Calculated properties

formula; space group; case; theory; remark; result
Ti8C3N2; C2/m; -; r2SCAN; -; ΔHf -1.2 eV atom⁻¹
Sc7Si2Te2; Imm2; -; r2SCAN; -; average volume per atom 22 A^3/atom
rock-salt ScS; Fm-3m; -; linear response in LDA; -; maximum Stoner factor 0.35
Ga5Na2Ge3; P-4m2; -; r2SCAN; -; net magnetization 0.0 Bohr magnetons per atom
Hf2NiN2; P-3m1; -; r2SCAN, with independent particles; -; "k (film, λ = 365 nm) 2.11; real part of the film's complex refractive index at 365 nm 2.18"
VTaSr2O6; I4/m; -; Boltzmann equation in the hybrid HSE06; without scattering by spins; "ratio of maximum to minimum directional lattice thermal conductivity at room temperature from the Boltzmann transport equation with HSE06 1.23; HSE06-BTE phonon thermal conductivity at room temperature, minimised over all directions 4.31 W/mK; average lattice thermal conductivity at room temperature (HSE06) 4.64 W/mK"
NaC6O3N3H15Br; P31c; -; G₀W₀@r2SCAN; -; computed lowest direct QP bandgap (G0W0, before subtracting the exciton binding energy) 7.62 eV
Cu2O3; R-3c; (10-14) surface; r2SCAN+U; may be polar; surface energy γ 1.3 J/m²